Within ωB97M-V/SMD//B3LYP-D4 with no outer waters, Co(C₅H₁₀NO₂S)(H₂O)₃⁺ (aq) (octahedral, quartet, ligand bound by 1 amine N, 1 carboxyl O and 1 thioether S; ligand, in any protonation state: L-methioninate) is found to have a Wiberg bond order of the Co–O(carboxyl) bond of 0.19, a Wiberg index of the cobalt–amine nitrogen bond of 0.22, a Wiberg bond order from Co to the ligand's thioether S of 0.22, a lowest Co–O(H2O) WBI of 0.13 and a Co–H₂O Wiberg bond order (highest value) of 0.15.

Within ωB97M-V/SMD//B3LYP-D4 with no outer waters, the aqueous [Co(C₂O₄)(OH)(H₂O)₃]⁻ ion (octahedral, quartet, ligand bound by 2 carboxyl O; ligand, in any protonation state: oxalate) is found to have a Wiberg bond order of the Co–O(carboxyl) bond of 0.17, a Co–hydroxido Wiberg BO of 0.33 and a Wiberg bond index for Co–O(aqua) of 0.12.

[Co(C₂H₂O₂S)(H₂O)₄](aq) (octahedral, quartet, ligand bound by 1 carboxyl O and 1 thiol S; ligand, in any protonation state: thioglycolate) was studied in ωB97M-V/SMD//B3LYP-D4 with no outer waters, where its Wiberg bond order of the Co–O(carboxyl) bond equals 0.19, its Wiberg bond order from Co to the ligand's thiol S equals 0.43, its lowest Co–O(H2O) WBI equals 0.12 and its Co–H₂O Wiberg bond order (highest value) equals 0.13.

[Co(C₂H₄NO₂)₂(H₂O)₂](aq) (octahedral, quartet, ligand bound by 2 amine N and 2 carboxyl O; ligand, in any protonation state: glycinate) was studied in ωB97M-V/SMD//B3LYP-D4 with no outer waters, where its Wiberg bond order of the Co–O(carboxyl) bond equals 0.18, its Wiberg index of the cobalt–amine nitrogen bond equals 0.20 and its Wiberg bond index for Co–O(aqua) equals 0.13.

Co(C₂F₃O₂)(H₂O)₅⁺ (aq) (octahedral, quartet, ligand bound by 1 carboxyl O; ligand, in any protonation state: trifluoroacetate) was studied in ωB97M-V/SMD//B3LYP-D4 with no outer waters, where its Wiberg bond order of the Co–O(carboxyl) bond equals 0.18, its lowest Co–O(H2O) WBI equals 0.15 and its Co–H₂O Wiberg bond order (highest value) equals 0.17.

the aqueous [Co(C₂H₄NO₂)(H₂O)₄]²⁺ ion (octahedral, singlet, ligand bound by 1 amine N and 1 carboxyl O; ligand, in any protonation state: glycinate) was studied in ωB97M-V/SMD//B3LYP-D4 with no outer waters, where its Wiberg bond order of the Co–O(carboxyl) bond equals 0.48, its Wiberg index of the cobalt–amine nitrogen bond equals 0.51, its lowest Co–O(H2O) WBI equals 0.27 and its Co–H₂O Wiberg bond order (highest value) equals 0.34.

[Co(C₄H₅NO₄)(H₂O)₃](aq) (octahedral, quartet, ligand bound by 1 amine N and 2 carboxyl O; ligand, in any protonation state: iminodiacetate) was studied in ωB97M-V/SMD//B3LYP-D4 with no outer waters, where its Wiberg bond order of the Co–O(carboxyl) bond equals 0.20, its Wiberg index of the cobalt–amine nitrogen bond equals 0.19, its lowest Co–O(H2O) WBI equals 0.14 and its Co–H₂O Wiberg bond order (highest value) equals 0.15.

[Co(C₃H₅NO₂S)(H₂O)₃](aq) (octahedral, quartet, ligand bound by 1 amine N, 1 carboxyl O and 1 thiol S; ligand, in any protonation state: L-cysteinate) was studied in ωB97M-V/SMD//B3LYP-D4 with no outer waters, where its Wiberg bond order of the Co–O(carboxyl) bond equals 0.17, its Wiberg index of the cobalt–amine nitrogen bond equals 0.19, its Wiberg bond order from Co to the ligand's thiol S equals 0.40, its lowest Co–O(H2O) WBI equals 0.12 and its Co–H₂O Wiberg bond order (highest value) equals 0.13.

Co(C₅H₈NO₂)(H₂O)₄⁺ (aq) (octahedral, quartet, ligand bound by 1 amine N and 1 carboxyl O; ligand, in any protonation state: L-prolinate) was studied in ωB97M-V/SMD//B3LYP-D4 with no outer waters, where its Wiberg bond order of the Co–O(carboxyl) bond equals 0.20, its Wiberg index of the cobalt–amine nitrogen bond equals 0.21, its lowest Co–O(H2O) WBI equals 0.14 and its Co–H₂O Wiberg bond order (highest value) equals 0.15.

Within ωB97M-V/SMD//B3LYP-D4 with no outer waters, Co(C₂H₃O₂)(H₂O)₅⁺ (aq) (octahedral, quartet, ligand bound by 1 carboxyl O; ligand, in any protonation state: acetate) is found to have a Wiberg bond order of the Co–O(carboxyl) bond of 0.21, a lowest Co–O(H2O) WBI of 0.15 and a Co–H₂O Wiberg bond order (highest value) of 0.17.